DFT results

formula	space group	method	remark	formation energy [eV/atom]
Si3Te4	R-3m	N12	doubtful: it includes the strain energy of another functional's geometry	0.13
monoclinic ordered YAgTe$_{0.5}$S$_{0.5}$Se	Cm, monoclinic	r2SCAN	-	-1.38
tetragonal Ru$_3$NbSi$_2$	P4/mmm, tetragonal	rev-vdW-DF2	doubtful: it includes the strain energy of another functional's geometry	-0.48
trigonal AuScS$_2$	P3m1, trigonal	RPA@r2SCAN	-	-1.26
monoclinic InPt$_2$F$_8$	C2/m, monoclinic	rVV10	-	-1.66
orthorhombic AlRuTa	Imma, orthorhombic	optPBE-vdW	-	-0.35
trigonal AlIn$_5$P$_3$As$_3$	P3m1, trigonal	PBEsol	-	-0.23
orthorhombic Ni$_4$CoMn	Pmm2, orthorhombic	r2SCAN	-	-0.07
cubic Na$_6$OTe$_2$	Fm$\bar{3}$m, cubic	r2SCAN	-	-1.15
Mg6SeTe5	R3	r2SCAN	-	-1.12
orthorhombic SnBaSSe	Pmm2, orthorhombic	r2SCAN	-	-1.39
tetragonal Rh$_3$Hf$_2$Y	P4/mmm, tetragonal	HSE06	doubtful: it includes the strain energy of another functional's geometry	-1.06
hexagonal GaPdAl	P$\bar{6}$m2, hexagonal	PBEsol	-	-0.37
monoclinic Li$_2$GeSeTe	P2$_1$/m, monoclinic	LAK	doubtful: it includes the strain energy of another functional's geometry	-0.74
cubic PdLiP	F$\bar{4}$3m, cubic	RPA@r2SCAN	-	-0.44
monoclinic In$_2$CuSnAu$_2$	C2, monoclinic	PBEsol	-	-0.04
Ag5Sn	R32	AM05	-	-0.04
RhPb2	I4/mcm	PET-OMAD-S (machine-learned potential)	-	-0.08
cubic Rh$_3$NiRu$_4$P$_4$	P$\bar{4}$3m, cubic	BEEF-vdW	-	-0.51
triclinic HgAgNaGeSSe$_3$	P1, triclinic	r2SCAN	-	-0.48
tetragonal Rh$_2$Ir	I4/mmm, tetragonal	PET-OMat-S (machine-learned potential)	-	-0.02
Rb5LiO6	Imm2	MACE-MPA-0 (machine-learned potential)	-	-1.17
tetragonal Zr$_3$Sr$_2$BaO$_9$	P4/mmm, tetragonal	PBEsol	-	-3.34
tetragonal InCu$_5$Ge	P4/mmm, tetragonal	mBEEF	doubtful: it includes the strain energy of another functional's geometry	0.02